DFT results

With GGA-PBEsol, we obtain for B2PSb (R3m, no. 160) a G_Hill of 108.1 GPa, a Young's modulus (Voigt–Reuss–Hill average) of 253.5 GPa, a C11 of 278.4 GPa, a C12 of 55.44 GPa and a C13 of 43.49 GPa.
With PET-OMAD-S (machine-learned potential), we obtain for NbMo (Pm-3m) a G_Hill of 56.79 GPa, a Young's modulus (Voigt–Reuss–Hill average) of 155.7 GPa, a C11 of 320.1 GPa, a C12 of 141.9 GPa, a C44 of 41.65 GPa and a ν (Hill average) of 0.371.
With GGA-PBEsol, we obtain for BiSeO (I4/mmm, no. 139) a G_Hill of 19.99 GPa, a Young's modulus (Voigt–Reuss–Hill average) of 55.24 GPa, a C11 of 132.4 GPa, a C12 of 78.79 GPa and a C13 of 43.71 GPa.
Calculations on As2S2Se (R-3m, no. 166) with LDA yield a G_Hill of 33.86 GPa, a Young's modulus (Voigt–Reuss–Hill average) of 82.31 GPa, a C11 of 133.0 GPa, a C12 of 37.24 GPa and a C13 of 25.94 GPa.
With PET-OMat-S (machine-learned potential), we obtain for CaMg2Pt3 (P4/mmm, no. 123) a G_Hill of 40.27 GPa, a Young's modulus (Voigt–Reuss–Hill average) of 106.9 GPa, a C11 of 129.1 GPa, a C12 of 74.94 GPa, a C13 of 95.76 GPa and a C33 of 158.3 GPa.
Calculations on V2Nb2CN3 (Pmm2, no. 25) with PET-OMat-S (machine-learned potential) yield a G_Hill of 200.3 GPa, a Young's modulus (Voigt–Reuss–Hill average) of 496.6 GPa, a ν (Hill average) of 0.240, a polycrystalline P-wave velocity of 9.107 km s⁻¹, a transverse wave speed cT in a polycrystalline solid of 5.330 km s⁻¹ and a Debye temperature (elastic) of 815.1 K.
With GGA-PBEsol, we obtain for AlGa3GeSb2Te (Cm) a G_Hill of 29.97 GPa, a Young's modulus (Voigt–Reuss–Hill average) of 75.36 GPa, a max. Γ phonon freq. (computed cell) of 343.9 cm-1, an excess enthalpy over a mechanical mixture of I-42m Ga4GeSb2Te and I-42m Al4GeSb2Te of 1.732 meV/atom, a ν (Hill average) of 0.257 and a polycrystalline P-wave velocity of 4.231 km s⁻¹.
With GGA-PBEsol, we obtain for BaCuF4 (P4/mbm, no. 127) a G_Hill of 21.69 GPa, a Young's modulus (Voigt–Reuss–Hill average) of 58.10 GPa, a maximum spin magnetic moment on a single atom of 0.704 Bohr magnetons, a ν (Hill average) of 0.340, a polycrystalline P-wave velocity of 4.326 km s⁻¹ and a transverse wave speed cT in a polycrystalline solid of 2.132 km s⁻¹.
Calculations on AuRhO2 (P6_3/mmc, no. 194) with MACE-MPA-0 (machine-learned potential) yield a G_Hill of 45.07 GPa, a Young's modulus (Voigt–Reuss–Hill average) of 122.2 GPa, a C11 of 182.5 GPa, a C12 of 107.6 GPa, a C13 of 102.1 GPa and a C33 of 314.4 GPa.
With MACE-MPA-0 (machine-learned potential), we obtain for K2PbSeSO8 (R3m, no. 160) a G_Hill of 12.22 GPa, a Young's modulus (Voigt–Reuss–Hill average) of 32.34 GPa, a max. Γ phonon freq. (computed cell) of 1040 cm-1, a ν (Hill average) of 0.323, a polycrystalline P-wave velocity of 3.310 km s⁻¹ and a transverse wave speed cT in a polycrystalline solid of 1.692 km s⁻¹.
With PET-MAD-S 1.6 (machine-learned potential), we obtain for In3Al3P5N (P3m1, no. 156) a G_Hill of 40.85 GPa, a Young's modulus (Voigt–Reuss–Hill average) of 104.7 GPa, a C11 of 141.6 GPa, a C12 of 51.23 GPa, a C13 of 42.27 GPa and a C33 of 165.6 GPa.
Calculations on RbScTe2 (R-3m, no. 166) with PET-OMat-S (machine-learned potential) yield a G_Hill of 17.56 GPa, a Young's modulus (Voigt–Reuss–Hill average) of 43.85 GPa, a C11 of 53.35 GPa, a C12 of 14.68 GPa, a C13 of 18.00 GPa and a C33 of 53.40 GPa.
Calculations on BaTiIrGa (F-43m, no. 216) with SevenNet-l3i5 (machine-learned potential) (remark: doubtful: the cell is unstable against strain in DFT) yield a G_Hill of 5.63 GPa, a Young's modulus (Voigt–Reuss–Hill average) of 16.58 GPa, a C11 of 117.3 GPa, a C12 of 96.87 GPa, a C44 of 3.69 GPa and a ν (Hill average) of 0.473.
With PET-OMat-S (machine-learned potential), we obtain for Ni5PtB6 (Cm, no. 8) a G_Hill of 55.62 GPa, a Young's modulus (Voigt–Reuss–Hill average) of 151.9 GPa, a max. Γ phonon freq. (computed cell) of 741.1 cm-1, an excess enthalpy over a mechanical mixture of R-3m PtB and R-3m NiB of 7.109 meV/atom, a ν (Hill average) of 0.365 and a polycrystalline P-wave velocity of 5.658 km s⁻¹.
Calculations on Zn3Ga3Sb2AsS3 (Cm, no. 8) with GGA-PBEsol yield a G_Hill of 33.67 GPa, a Young's modulus (Voigt–Reuss–Hill average) of 85.61 GPa, a max. Γ phonon freq. (computed cell) of 310.1 cm-1, an excess enthalpy over a mechanical mixture of R3m ZnGaAsS and R3m ZnGaSbS of 2.551 meV/atom, a ν (Hill average) of 0.271 and a polycrystalline P-wave velocity of 4.662 km s⁻¹.
With SOGGA, we obtain for Hg2Zn4SeTe5 (P3m1, no. 156) a G_Hill of 19.18 GPa, a Young's modulus (Voigt–Reuss–Hill average) of 50.98 GPa, a C11 of 75.54 GPa, a C12 of 39.17 GPa, a C13 of 31.05 GPa and a C33 of 95.12 GPa.
Calculations on CdHg3ZnS5 (R3m, no. 160) with PET-OMat-S (machine-learned potential) yield a G_Hill of 17.98 GPa, a Young's modulus (Voigt–Reuss–Hill average) of 48.43 GPa, a C11 of 79.64 GPa, a C12 of 38.64 GPa, a C13 of 36.65 GPa and a C33 of 91.91 GPa.
With MACE-MPA-0 (machine-learned potential), we obtain for ScZr3O (Pm-3m, no. 221) a G_Hill of 57.51 GPa, a Young's modulus (Voigt–Reuss–Hill average) of 146.1 GPa, a C11 of 154.0 GPa, a C12 of 81.63 GPa, a C44 of 78.48 GPa and a ν (Hill average) of 0.270.
Calculations on LuOs2Al2B (P4/mmm, no. 123) with PET-OMat-S (machine-learned potential) yield a G_Hill of 88.83 GPa, a Young's modulus (Voigt–Reuss–Hill average) of 224.9 GPa, a C11 of 397.1 GPa, a C12 of 76.17 GPa, a C13 of 62.90 GPa and a C33 of 269.5 GPa.
With PET-OMAD-S (machine-learned potential), we obtain for CaTlSbBr3Cl3 (P1, no. 1) a G_Hill of 5.07 GPa, a Young's modulus (Voigt–Reuss–Hill average) of 13.67 GPa, a max. Γ phonon freq. (computed cell) of 234.8 cm-1, an excess enthalpy over a mechanical mixture of P312 CaTlSbCl6 and P312 CaTlSbBr6 of 0.411 meV/atom, a ν (Hill average) of 0.348 and a polycrystalline P-wave velocity of 2.358 km s⁻¹.
Calculations on MgZn4S4Se (R3m, no. 160) with PET-OMAD-S (machine-learned potential) yield a G_Hill of 27.88 GPa, a Young's modulus (Voigt–Reuss–Hill average) of 73.57 GPa, a C11 of 108.3 GPa, a C12 of 51.95 GPa, a C13 of 40.36 GPa and a C33 of 129.6 GPa.
Calculations on Ba6GeO8 (Fm-3m, no. 225) with rigid-ion Morse (force field) yield a G_Hill of 35.76 GPa, a Young's modulus (Voigt–Reuss–Hill average) of 89.97 GPa, a C11 of 125.2 GPa, a C12 of 30.39 GPa, a C44 of 29.57 GPa and a ν (Hill average) of 0.258.
Calculations on K2NaI2Br (Immm) with GGA-PBEsol yield a G_Hill of 7.23 GPa, a Young's modulus (Voigt–Reuss–Hill average) of 18.53 GPa, a max. Γ phonon freq. (computed cell) of 140.4 cm-1, a ν (Hill average) of 0.282, a polycrystalline P-wave velocity of 2.719 km s⁻¹ and a transverse wave speed cT in a polycrystalline solid of 1.499 km s⁻¹.
Calculations on Rb2TeO4 (I-42m, no. 121) with LDA yield a G_Hill of 2.43 GPa, a Young's modulus (Voigt–Reuss–Hill average) of 7.00 GPa, a C11 of 30.34 GPa, a C12 of 21.35 GPa and a C13 of 17.02 GPa.